Calculated properties

LC-ωPBE-D3(BJ)/SMD//B3LYP-D4 run on H3PO4-assisted Si-N hydrolysis step in aqueous etching of SiCN (modeled by the SiF3-NHCH3 cluster), 3 additional explicit H₂O, etchant at 1 mol L⁻¹, associative reaction path (remark: this method missed its lab check; the change with temperature is unreliable; ωB97M-V's Si-N barriers are far below those from measured etch rates) finished: per-bond log10 TST rate (rate in s⁻¹) for 1 M etchant at T = 80 °C = 3.2, per-bond log10 TST rate (rate in s⁻¹) for 1 M etchant at T = 160 °C = 5.4
PBE0-D3(BJ)/SMD//B3LYP-D4 run on Si-H bond cleavage in Si(SiH3)3-H (Si cluster model) by aqueous HF, 6 additional explicit H₂O, etchant at 1 mol L⁻¹, associative reaction path (remark: this method missed its lab check; the change with temperature is unreliable) finished: per-bond log10 TST rate (rate in s⁻¹) for 1 M etchant at T = 80 °C = -2.2
PBE0-D3(BJ)/SMD//B3LYP-D4 run on Si-Si bond oxidation by H2O2 in water (silicon cluster model Si(SiH3)(OH)2-SiH3), multistep oxidation in 1 M etchant with 4 extra explicit solvent waters (remark: this method missed its lab check; the change with temperature is unreliable) finished: per-bond log10 TST rate (rate in s⁻¹) for 1 M etchant at T = 80 °C = 0.1
ωB97M-V/C-PCM//B3LYP-D4 run on wet-etch step in which HBr in water breaks the Al-N bond of the AlN cluster model Al(OH)2(H2O)-NHAl(OH)2(H2O), 3 more waters included explicitly, 1 mol dm⁻³ etchant with its components already associated, metal first takes up the new ligand (remark: this method missed its lab check; the change with temperature is unreliable; the metal has fewer neighbors than in many solids, so may react far more easily than its film; the metal may hold too few waters; ωB97M-V's barriers on metals are below measured ones; forms with a further bridge, which can be much lower, were left out) finished: log10 of the per-bond transition state theory rate in s⁻¹ at 80 °C with 1 M preformed etchant complex = 0.8
ωB97M-V/C-PCM//B3LYP-D4 run on NH3-assisted hydrolysis of the B-O bond in B(OH)F-OSi(OH)3 (a borosilicate glass cluster model) in aqueous solution, 3 additional explicit H₂O, etchant at 1 mol L⁻¹, associative reaction path (remark: this method missed its lab check; the change with temperature is unreliable) finished: per-bond log10 TST rate (rate in s⁻¹) for 1 M etchant at T = 80 °C = 4.3
ωB97M-V/C-PCM//B3LYP-D4 run on Hf–O bond cleavage in Hf(OH)3-OHf(OH)3 (a cluster model of HfO2) by HF2⁻ in aqueous solution, 3 additional explicit water molecules, 1 M etchant, pathway in which the metal first binds the incoming group (remark: this method missed its lab check; the change with temperature is unreliable; the metal has fewer neighbors than in many solids, so may react far more easily than its film; the metal may hold too few waters; ωB97M-V's barriers on metals are below measured ones; forms with a further bridge, which can be much lower, were left out) finished: per-bond log10 TST rate (rate in s⁻¹) for 1 M etchant at T = 80 °C = 2.8
ωB97M-V/C-PCM//B3LYP-D4 run on aqueous cleavage of the Zn-O bond of Zn(OH)(H2O)2-OSn(OH)3 (a cluster model of an oxide of In, Ga, Zn or Sn, such as IGZO or ITO) by H2O2 (keeping its O-O bond), 3 additional explicit water molecules, 1 M etchant, pathway in which the metal first binds the incoming group (remark: this method missed its lab check; the change with temperature is unreliable; the metal has fewer neighbors than in many solids, so may react far more easily than its film; the metal may hold too few waters; ωB97M-V's barriers on metals are below measured ones; forms with a further bridge, which can be much lower, were left out) finished: per-bond log10 TST rate (rate in s⁻¹) for 1 M etchant at T = 80 °C = 7.0
r²SCAN-D4/SMD//B3LYP-D4 run on splitting of the Si–Si bond of the SiGe model cluster Si(OH)3-Si(GeH3)3 on reaction with the F⁻ anion under aqueous conditions, 3 additional explicit H₂O, etchant at 1 mol L⁻¹, associative reaction path (remark: this method missed its lab check; the change with temperature is unreliable) finished: per-bond log10 TST rate (rate in s⁻¹) for 1 M etchant at T = 80 °C = 5.3
ωB97M-V/C-PCM//B3LYP-D4 run on HF-induced indium–nitrogen bond cleavage in [In(OH)3–NH2]⁻(aq) (a molecular model of InN under basic conditions), 3 additional explicit water molecules, 1 M etchant, pathway in which the metal first binds the incoming group (remark: this method missed its lab check; the change with temperature is unreliable; the metal has fewer neighbors than in many solids, so may react far more easily than its film; the metal may hold too few waters; ωB97M-V's barriers on metals are below measured ones) finished: per-bond log10 TST rate (rate in s⁻¹) for 1 M etchant at T = 80 °C = 7.5
LC-ωPBE-D3(BJ)/SMD//B3LYP-D4 run on the aqueous cleavage of the Si-H bond of SiH(GeH3)(OH)-H (a cluster model of SiGe) by F⁻, 3 further explicit waters, etchant at 1 mol/L, associative path (remark: this method missed its lab check; the change with temperature is unreliable; rough, as its top isn't a saddle) finished: per-bond log10 TST rate (rate in s⁻¹) for 1 M etchant at T = 80 °C = -2.6
ωB97M-V/C-PCM//B3LYP-D4 run on the aqueous cleavage of the Ge-O bond of Ge(OH)3-OSiH3 (a cluster model of SiGe's oxide) by H3PO4, no further explicit waters, etchant at 1 mol/L, associative path (remark: this method missed its lab check; the change with temperature is unreliable) finished: per-bond log10 TST rate (rate in s⁻¹) for 1 M etchant at T = 80 °C = 6.0, per-bond log10 TST rate (rate in s⁻¹) for 1 M etchant at T = 160 °C = 5.6
LC-ωPBE-D3(BJ)/SMD//B3LYP-D4 run on the aqueous cleavage of the Si-O bond of Si(CH2NH2)(OH)2-OSiH3 (a cluster model of a low-k film or a silane's monolayer) by HF with H3O⁺, 3 further explicit waters, etchant at 1 mol/L, its parts already together, associative path (remark: this method missed its lab check; the change with temperature is unreliable) finished: log10 of the per-bond transition state theory rate in s⁻¹ at 80 °C with 1 M preformed etchant complex = 8.8
ωB97M-V/C-PCM//B3LYP-D4 run on aqueous-phase scission of the silicon–germanium bond in SiF3-Ge(GeH3)3 (a molecular model for SiGe) by the F⁻ ion, 3 additional explicit H₂O, etchant at 1 mol L⁻¹, associative reaction path (remark: this method missed its lab check; the change with temperature is unreliable; rough, as its top isn't a saddle; ωB97M-V's barriers for Ge and SiGe are far above those from measured etch rates) finished: per-bond log10 TST rate (rate in s⁻¹) for 1 M etchant at T = 80 °C = 5.9
ωB97M-V/C-PCM//B3LYP-D4 run on the aqueous cleavage of the Si-N bond of SiF3-NH2 (a cluster model of silicon nitride) by F⁻, 3 further explicit waters, etchant at 1 mol/L, associative path (remark: this method missed its lab check; the change with temperature is unreliable; ωB97M-V's Si-N barriers are far below those from measured etch rates) finished: per-bond log10 TST rate (rate in s⁻¹) for 1 M etchant at T = 80 °C = 6.6
PBE0-D3(BJ)/SMD//B3LYP-D4 run on aqueous cleavage of the Si-O bond of Si(OH)3-OC2H5 (a cluster model of deposited SiO2) by water, associative route in pure H₂O, 3 explicit waters in addition to the reactants (remark: this method missed its lab check; the change with temperature is unreliable) finished: log10 of the per-bond transition state theory rate in s⁻¹ at 80 °C in pure H2O = -2.1, log10 of the per-bond transition state theory rate in s⁻¹ at 160 °C in pure H2O = -1.2
LC-ωPBE-D3(BJ)/SMD//B3LYP-D4 run on the aqueous cleavage of the Hf-O bond of Hf(OH)3-OTi(OH)3 (a cluster model of doped or mixed HfO2) by HCl, 3 further explicit waters, etchant at 1 mol/L, its parts already together, a path on which the metal first binds the new group (remark: this method missed its lab check; the change with temperature is unreliable; the metal has fewer neighbors than in many solids, so may react far more easily than its film; the metal may hold too few waters; ωB97M-V's barriers on metals are below measured ones; forms with a further bridge, which can be much lower, were left out) finished: log10 of the per-bond transition state theory rate in s⁻¹ at 80 °C with 1 M preformed etchant complex = 2.5